calcium yttrium indium sulfide (Ca₂YInS₄) (C2/m, #12) by HSEsol -> theoretical lowest direct bandgap 1.35 eV, density 3.67 g/cm^3, signed distance to the hull of all other phases (positive above) 100 meV per atom
KFeS₂ (potassium dithioferrate) (I4̄2d, #122) by r²SCAN -> theoretical lowest direct bandgap 1.47 eV
InGaTe₂I₂ (P3m1, #156) by HSE -> theoretical lowest direct bandgap 1.56 eV
LiGdCl4 (I41/a) by HSE -> theoretical lowest direct bandgap 5.82 eV
zircon-type yttrium phosphate by HSE -> theoretical lowest direct bandgap 8.06 eV, density 4.25 g/cm^3, signed distance to the hull of all other phases (positive above) -173 meV per atom; vs experimental value: band gap = 8.1 eV, density = 4.31 g/cm³
chalcopyrite cadmium tin phosphide (I4̄2d, #122) by HSE -> theoretical lowest direct bandgap 1.20 eV; vs experimental value: band gap = 1.17 eV (chalcopyrite, direct, lowest interband transition A)
sodium lanthanum telluride (NaLaTe₂) (R3̄m, #166) by GGA-PBE -> theoretical lowest direct bandgap 2.21 eV
rubidium indium chromium fluoride (Rb₂InCrF₆) (Fm3̄m, #225) by r2SCAN+U -> theoretical lowest direct bandgap 3.16 eV